Calculated properties

With PBEsol, we obtain for moganite (O2Si) (space group C2/c) (ε_biax = +1.5% in the (010) plane, all other strains zero) a lowest optical phonon frequency at Γ (imaginary shown as negative) of 52.41 cm⁻¹, an average high-frequency dielectric constant of 2.424 and a static refractive index n(0) averaged over directions of 1.557. Experiment gives unstrained O2Si (amorphous) an electronic permittivity of 2.1 and a refractive index of 1.46 (glass). With CHGNet 0.3.0 (machine-learned potential), we obtain for GaIn2N5Y2 (space group R-3m) ((10-10) plane strained biaxially by -1.5%) a lowest optical phonon frequency at Γ (imaginary shown as negative) of -161.5 cm⁻¹. Calculations on omega-phase Zr with LDA yield a lowest optical phonon frequency at Γ (imaginary shown as negative) of 61.55 cm⁻¹. With PBEsol, we obtain for CaFe2S4 (space group I4/m) a lowest optical phonon frequency at Γ (imaginary shown as negative) of -89.77 cm⁻¹. With r²SCAN, we obtain for ordered HgSe0.5Te0.5 (space group R3m) a lowest optical phonon frequency at Γ (imaginary shown as negative) of 16.33 cm⁻¹. Calculations on Ca2IO5 (space group C2) with r²SCAN yield a lowest optical phonon frequency at Γ (imaginary shown as negative) of 141.8 cm⁻¹. With HSE06, we obtain for AsB4PSb2 (space group R3m) (+1% uniaxial deformation along [11-20]) a lowest optical phonon frequency at Γ (imaginary shown as negative) of 83.86 cm⁻¹. With r²SCAN, we obtain for ScInS2 (space group P63/mmc) (-4.5% biaxial strain in the (0001) plane) a lowest optical phonon frequency at Γ (imaginary shown as negative) of 29.09 cm⁻¹. Calculations on MgP4 (space group P21/c) (at 10 GPa) with r²SCAN yield a lowest optical phonon frequency at Γ (imaginary shown as negative) of 133.8 cm⁻¹. With r²SCAN, we obtain for CdPbSe4Sn2 (space group C2/m) ((010) plane strained biaxially by -1.5%) a lowest optical phonon frequency at Γ (imaginary shown as negative) of 16.15 cm⁻¹. With r²SCAN, we obtain for Na2AgAuSe2 (space group P-6m2) a lowest optical phonon frequency at Γ (imaginary shown as negative) of 32.91 cm⁻¹. With HSE06, we obtain for NiTi2 (space group I4/mmm) ((001) plane strained biaxially by +2.4%) a lowest optical phonon frequency at Γ (imaginary shown as negative) of 160.1 cm⁻¹.